ordered Ta$_{0.75}$Nb$_{0.25}$Co$_2$Ga (Pm$\bar{3}$m), antiferromagnetic order between adjacent (110) planes / MS-B86bl / largest single-site spin moment (m$_{max}$): 0.989 μB
Cd1 Cl6 In1 Ti1 (P312) / PBEsol0 / largest single-site spin moment (m$_{max}$): 0.886 μB
plutonium(III) bromide, two-dimensional structure / PBEsol+SOC / largest single-site spin moment (m$_{max}$): 4.690 μB / maximum absolute site-resolved orbital moment m$_{orb}$: 3.273 μB
Cu1 Mn1 Na1 Se2 (Cm), (001) in-plane biaxial strain of +1.6%, no out-of-plane cell relaxation / hybrid DFT (HSE06) / largest single-site spin moment (m$_{max}$): 4.405 μB